Computed values

balanced reaction RuCl₄(g) + 2 CH₃OH(g) ⟶ Ru(s) + 4 HCl(g) + 2 HCHO(g); rev-vdW-DF2 (remark: this method missed its lab check, putting depositions too far uphill); electronic reaction energy: 0.41 eV; reaction free energy with each gas at 1 bar (200 °C): -1.92 eV; reaction free energy with each gas at 1 bar (300 °C): -2.29 eV; reaction free energy with each gas at 1 bar (400 °C): -2.67 eV
the reaction RhCp(CO)2(g) + 23/12 O2(g) → Rh(s) + 2/3 CpH(g) + 5/3 CO2(g) + 2 CO(g) + 1/2 H2O(g); RPBE//rev-vdW-DF2 (remark: this method missed its lab check, putting depositions too far uphill); electronic reaction energy: -6.50 eV; reaction free energy with each gas at 1 bar (200 °C): -7.79 eV; reaction free energy with each gas at 1 bar (300 °C): -8.04 eV; reaction free energy with each gas at 1 bar (400 °C): -8.30 eV
reaction NiCp2(g) + 2 SiH4(g) → NiSi2(s) + 2 CpH(g) + 3 H2(g); r2SCAN+rVV10//rev-vdW-DF2 (remark: this method missed its lab check, putting depositions too far uphill); electronic reaction energy: -1.97 eV; reaction free energy with each gas at 1 bar (200 °C): -2.99 eV; reaction free energy with each gas at 1 bar (300 °C): -3.21 eV; reaction free energy with each gas at 1 bar (400 °C): -3.43 eV
reaction Rh(acac)(CO)2(g) + 1/2 [Al(N(CH3)2)3]2(g) → RhAl(s) + CH3CCC(CH3)O(g) + 1/2 HN(CH3)2(g) + 5/2 CH3NCH2(g) + 2 CO(g) + 1/2 H2(g) + H2O(g), acac: acetylacetonate; r2SCAN+rVV10//rev-vdW-DF2 (remark: this method missed its lab check, putting depositions too far uphill); electronic reaction energy: 6.27 eV; reaction free energy with each gas at 1 bar (200 °C): 1.03 eV; reaction free energy with each gas at 1 bar (300 °C): 0.06 eV; reaction free energy with each gas at 1 bar (400 °C): -0.91 eV
Mo(C$_6$H$_6$)$_2$(g) + 6 CH$_3$CH$_2$OH(g) → Mo(s) + 6 CH$_3$CHO(g) + 6 C$_2$H$_4$(g); optB88-vdW//rev-vdW-DF2 (remark: this method missed its lab check, putting depositions too far uphill); electronic reaction energy: 4.78 eV; reaction free energy with each gas at 1 bar (200 °C): -0.40 eV; reaction free energy with each gas at 1 bar (300 °C): -1.32 eV; reaction free energy with each gas at 1 bar (400 °C): -2.23 eV
reaction Co(EtCp)2(g) + AlI3(g) + 5 H2(g) → CoAl(s) + 7 C2H4(g) + 3/2 I2(g); rev-vdW-DF2 (remark: this method missed its lab check, putting depositions too far uphill); electronic reaction energy: 3.48 eV; reaction free energy with each gas at 1 bar (200 °C): 2.16 eV; reaction free energy with each gas at 1 bar (300 °C): 1.79 eV; reaction free energy with each gas at 1 bar (400 °C): 1.44 eV
reaction [RuF5]2(g) + 11 SiH2I2(g) → Ru2Si3(s) + 5/2 SiF4(g) + 11/2 SiI4(g) + 11 H2(g); optB88-vdW//rev-vdW-DF2 (remark: this method missed its lab check, putting depositions too far uphill); electronic reaction energy: -22.65 eV; reaction free energy with each gas at 1 bar (200 °C): -25.52 eV; reaction free energy with each gas at 1 bar (300 °C): -26.04 eV; reaction free energy with each gas at 1 bar (400 °C): -26.58 eV
reaction Ti(N(CH3)2)2Cl2(g) + 5/4 Al(CH3)3(g) → TiAl(s) + 1/4 Al(CH3)Cl2(g) + 2 CH3NCH2(g) + 3/2 CH3Cl(g) + 2 CH4(g); RPBE//rev-vdW-DF2 (remark: this method missed its lab check, putting depositions too far uphill); electronic reaction energy: 3.21 eV; reaction free energy with each gas at 1 bar (200 °C): 1.15 eV; reaction free energy with each gas at 1 bar (300 °C): 0.75 eV; reaction free energy with each gas at 1 bar (400 °C): 0.37 eV
reaction 45/13 Al3Ta(s) + Al(CH3CH(CH2)CH3)3(g) → 37/13 Al4C3(s) + 45/13 TaC(s) + 27/2 H2(g); r2SCAN+rVV10//rev-vdW-DF2 (remark: this method missed its lab check, putting depositions too far uphill); electronic reaction energy: 0.75 eV; reaction free energy with each gas at 1 bar (200 °C): -8.94 eV; reaction free energy with each gas at 1 bar (300 °C): -10.32 eV; reaction free energy with each gas at 1 bar (400 °C): -11.74 eV
reaction 2 RuSi(s) + RuO4(g) → 2 SiO2(s) + 3 Ru(s); optB88-vdW//rev-vdW-DF2 (remark: this method missed its lab check, putting depositions too far uphill); electronic reaction energy: -12.42 eV; reaction free energy with each gas at 1 bar (200 °C): -11.20 eV; reaction free energy with each gas at 1 bar (300 °C): -10.97 eV; reaction free energy with each gas at 1 bar (400 °C): -10.75 eV
reaction 3 Rh(C2H4)2Cp(g) + 4 SiH3N(CH3)2(g) → Rh3Si4(s) + 3 CpH(g) + 4 CH3NCH2(g) + 6 C2H4(g) + 13/2 H2(g); r2SCAN+rVV10//rev-vdW-DF2 (remark: this method missed its lab check, putting depositions too far uphill); electronic reaction energy: 2.09 eV; reaction free energy with each gas at 1 bar (200 °C): -7.03 eV; reaction free energy with each gas at 1 bar (300 °C): -8.71 eV; reaction free energy with each gas at 1 bar (400 °C): -10.38 eV
reaction 3 IrCp(CO)2(g) + 10 SiH2I2(g) → Ir3Si5(s) + 3 CpH(g) + 5 SiI4(g) + 6 CO(g) + 17/2 H2(g); RPBE//rev-vdW-DF2 (remark: this method missed its lab check, putting depositions too far uphill); electronic reaction energy: -0.46 eV; reaction free energy with each gas at 1 bar (200 °C): -5.51 eV; reaction free energy with each gas at 1 bar (300 °C): -6.47 eV; reaction free energy with each gas at 1 bar (400 °C): -7.44 eV
reaction Ru(C6H6)(chd)(g) + 3 [AlH(CH3)2]2(g) → RuAl6(s) + 2 C6H6(g) + 1/2 H2(g) + 5 CH3(g) + 7 CH4(g), chd: 1,3-cyclohexadiene; rev-vdW-DF2 (remark: this method missed its lab check, putting depositions too far uphill); electronic reaction energy: 2.94 eV; reaction free energy with each gas at 1 bar (200 °C): -3.38 eV; reaction free energy with each gas at 1 bar (300 °C): -4.64 eV; reaction free energy with each gas at 1 bar (400 °C): -5.86 eV
the reaction 5 Ta(CH3)3Cl2(g) + 32 SiHCl3(g) → Ta5Si3(s) + 15 SiCl3CH3(g) + 14 SiCl4(g) + 27/2 H2(g) + 5 HCl(g); optB88-vdW//rev-vdW-DF2 (remark: this method missed its lab check, putting depositions too far uphill); electronic reaction energy: -10.35 eV; reaction free energy with each gas at 1 bar (200 °C): -13.63 eV; reaction free energy with each gas at 1 bar (300 °C): -14.26 eV; reaction free energy with each gas at 1 bar (400 °C): -14.89 eV
the reaction 4 Ir(C2H4)2Cp(g) + 7 SiH2Cl2(g) → Ir4Si5(s) + 4 CpH(g) + 2 SiCl2(g) + 8 C2H4(g) + 10 HCl(g); rev-vdW-DF2 (remark: this method missed its lab check, putting depositions too far uphill); electronic reaction energy: 3.60 eV; reaction free energy with each gas at 1 bar (200 °C): -5.78 eV; reaction free energy with each gas at 1 bar (300 °C): -7.62 eV; reaction free energy with each gas at 1 bar (400 °C): -9.45 eV
the reaction WCl6(g) + 7 SiHCl3(g) → WSi2(s) + 5 SiCl4(g) + 7 HCl(g); r2SCAN+rVV10//rev-vdW-DF2 (remark: this method missed its lab check, putting depositions too far uphill); electronic reaction energy: 0.94 eV; reaction free energy with each gas at 1 bar (200 °C): -1.29 eV; reaction free energy with each gas at 1 bar (300 °C): -1.72 eV; reaction free energy with each gas at 1 bar (400 °C): -2.16 eV
reaction 7 AlH3(N(CH3)3)(g) + TiBr4(g) → Al3Ti(s) + 4 AlH2Br(g) + 7 N(CH3)3(g) + 13/2 H2(g); optB88-vdW//rev-vdW-DF2 (remark: this method missed its lab check, putting depositions too far uphill); electronic reaction energy: 3.63 eV; reaction free energy with each gas at 1 bar (200 °C): -2.90 eV; reaction free energy with each gas at 1 bar (300 °C): -4.14 eV; reaction free energy with each gas at 1 bar (400 °C): -5.37 eV
reaction MoCl5(g) + 2 SiCl4(g) + 13/2 H2(g) → MoSi2(s) + 13 HCl(g); r2SCAN+rVV10//rev-vdW-DF2 (remark: this method missed its lab check, putting depositions too far uphill); electronic reaction energy: 5.58 eV; reaction free energy with each gas at 1 bar (200 °C): 3.03 eV; reaction free energy with each gas at 1 bar (300 °C): 2.50 eV; reaction free energy with each gas at 1 bar (400 °C): 1.97 eV
the reaction Ir(C2H4)2(acac)(g) → Ir(s) + 2 C2H4(g) + 3/2 C2H2(g) + 2 CO(g) + 2 H2(g), acac: acetylacetonate; r2SCAN+rVV10//rev-vdW-DF2 (remark: this method missed its lab check, putting depositions too far uphill); electronic reaction energy: 7.11 eV; reaction free energy with each gas at 1 bar (200 °C): 1.66 eV; reaction free energy with each gas at 1 bar (300 °C): 0.69 eV; reaction free energy with each gas at 1 bar (400 °C): -0.28 eV
reaction Nb(CH3)3Cl2(g) + 37/4 SiH2Cl2(g) → NbSi2(s) + 17/4 SiCl4(g) + 3 SiH3CH3(g) + 3 H2(g) + 7/2 HCl(g); optB88-vdW//rev-vdW-DF2 (remark: this method missed its lab check, putting depositions too far uphill); electronic reaction energy: -0.52 eV; reaction free energy with each gas at 1 bar (200 °C): -1.74 eV; reaction free energy with each gas at 1 bar (300 °C): -1.96 eV; reaction free energy with each gas at 1 bar (400 °C): -2.19 eV
the reaction 8 AlH3(N(CH3)3)(g) + TaBr5(g) → Al3Ta(s) + 5 AlH2Br(g) + 8 N(CH3)3(g) + 7 H2(g); r2SCAN+rVV10//rev-vdW-DF2 (remark: this method missed its lab check, putting depositions too far uphill); electronic reaction energy: 2.44 eV; reaction free energy with each gas at 1 bar (200 °C): -5.26 eV; reaction free energy with each gas at 1 bar (300 °C): -6.72 eV; reaction free energy with each gas at 1 bar (400 °C): -8.17 eV
reaction 3 Mo(s) + SiH4(g) → Mo3Si(s) + 2 H2(g); optB88-vdW//rev-vdW-DF2 (remark: not checked against measurements); electronic reaction energy: -1.19 eV; reaction free energy with each gas at 1 bar (200 °C): -1.69 eV; reaction free energy with each gas at 1 bar (300 °C): -1.78 eV; reaction free energy with each gas at 1 bar (400 °C): -1.88 eV
reaction Cu(dmap)2(g) → Cu(s) + 2 CH3N(CH3)CH2C(CH3)O(g) + H2(g), dmap: 1-dimethylamino-2-propoxide; optB88-vdW//rev-vdW-DF2 (remark: this method missed its lab check, putting depositions too far uphill); electronic reaction energy: 0.39 eV; reaction free energy with each gas at 1 bar (200 °C): -1.70 eV; reaction free energy with each gas at 1 bar (300 °C): -2.07 eV; reaction free energy with each gas at 1 bar (400 °C): -2.44 eV
the reaction 4 CoAl(s) + Co(iPr-dad)2(g) → 4 AlN(s) + 5 Co(s) + 8 C(s) + 8 CH4(g), iPr-dad: 1,4-diisopropyl-1,4-diazabutadiene; optB88-vdW//rev-vdW-DF2 (remark: this method missed its lab check, putting depositions too far uphill); electronic reaction energy: -13.22 eV; reaction free energy with each gas at 1 bar (200 °C): -18.00 eV; reaction free energy with each gas at 1 bar (300 °C): -18.84 eV; reaction free energy with each gas at 1 bar (400 °C): -19.67 eV
reaction 1/2 [CoCl2]2(g) + Si3H8(g) → CoSi2(s) + SiCl2(g) + 4 H2(g); r2SCAN+rVV10//rev-vdW-DF2 (remark: this method missed its lab check, putting depositions too far uphill); electronic reaction energy: -1.92 eV; reaction free energy with each gas at 1 bar (200 °C): -3.70 eV; reaction free energy with each gas at 1 bar (300 °C): -4.02 eV; reaction free energy with each gas at 1 bar (400 °C): -4.35 eV
reaction 2 TaBr5(g) + 13/3 [Al(CH3)2Cl]2(g) → Ta2Al(s) + 13/3 Al(CH3)Cl2(g) + 10/3 AlBr3(g) + 13 CH3(g); r2SCAN+rVV10//rev-vdW-DF2 (remark: this method missed its lab check, putting depositions too far uphill); electronic reaction energy: 25.05 eV; reaction free energy with each gas at 1 bar (200 °C): 13.32 eV; reaction free energy with each gas at 1 bar (300 °C): 11.19 eV; reaction free energy with each gas at 1 bar (400 °C): 9.10 eV
reaction 1/2 [Cu(iPr-amd)]2(g) + 7/2 [Al(CH3)2Cl]2(g) + 7/2 H2(g) → CuAl2(s) + Al(iPr-amd)(CH3)2(g) + 4 Al(CH3)3(g) + 7 HCl(g), iPr-amd: N,N'-diisopropylacetamidinate; RPBE//rev-vdW-DF2 (remark: this method missed its lab check, putting depositions too far uphill); electronic reaction energy: 8.98 eV; reaction free energy with each gas at 1 bar (200 °C): 5.06 eV; reaction free energy with each gas at 1 bar (300 °C): 4.29 eV; reaction free energy with each gas at 1 bar (400 °C): 3.54 eV
net deposition reaction TaF$_5$ (g) + 39⁄4 SiH$_2$Cl$_2$ (g) -> TaSi$_2$ (s) + 5⁄4 SiF$_4$ (g) + 13⁄2 SiHCl$_3$ (g) + 13⁄2 H$_2$ (g); rev-vdW-DF2 (remark: this method missed its lab check, putting depositions too far uphill); electronic reaction energy: -3.13 eV; reaction free energy with each gas at 1 bar (200 °C): -4.44 eV; reaction free energy with each gas at 1 bar (300 °C): -4.66 eV; reaction free energy with each gas at 1 bar (400 °C): -4.91 eV
reaction Ru(acac)2(CO)2(g) + 8/3 SiH2I2(g) → RuSi(s) + SiI4(g) + 2 CH3CHO(g) + 4/3 CH3CCH(g) + 2/3 SiI2(g) + 4 CO(g) + 3 H2(g), acac: acetylacetonate; r2SCAN+rVV10//rev-vdW-DF2 (remark: this method missed its lab check, putting depositions too far uphill); electronic reaction energy: 8.51 eV; reaction free energy with each gas at 1 bar (200 °C): 1.85 eV; reaction free energy with each gas at 1 bar (300 °C): 0.62 eV; reaction free energy with each gas at 1 bar (400 °C): -0.60 eV
reaction 3/4 WSi2(s) + WO2Cl2(g) → SiO2(s) + 7/4 W(s) + 1/2 SiCl4(g); r2SCAN+rVV10//rev-vdW-DF2 (remark: this method missed its lab check, putting depositions too far uphill); electronic reaction energy: -4.46 eV; reaction free energy with each gas at 1 bar (200 °C): -3.75 eV; reaction free energy with each gas at 1 bar (300 °C): -3.62 eV; reaction free energy with each gas at 1 bar (400 °C): -3.48 eV
reaction 10/13 Al3Ta(s) + Ta(CH3)3Cl2(g) → 0.4103 Al4C3(s) + 2/3 AlCl3(s) + 23/13 TaC(s) + 9/2 H2(g); RPBE//rev-vdW-DF2 (remark: this method missed its lab check, putting depositions too far uphill); electronic reaction energy: -0.50 eV; reaction free energy with each gas at 1 bar (200 °C): -2.67 eV; reaction free energy with each gas at 1 bar (300 °C): -2.96 eV; reaction free energy with each gas at 1 bar (400 °C): -3.25 eV
reaction TiBr4(g) + Si2Cl6(g) + 5 H2(g) → TiSi2(s) + 4 HBr(g) + 6 HCl(g); RPBE//rev-vdW-DF2 (remark: this method missed its lab check, putting depositions too far uphill); electronic reaction energy: 7.20 eV; reaction free energy with each gas at 1 bar (200 °C): 5.00 eV; reaction free energy with each gas at 1 bar (300 °C): 4.55 eV; reaction free energy with each gas at 1 bar (400 °C): 4.12 eV